PtNiTe$_2$ (space group R3m, #160), (0001) in-plane biaxial strain of +1.5% by PBE+D3(BJ) → ε$_⊥$ (normal to the (0001) plane) -1.763 %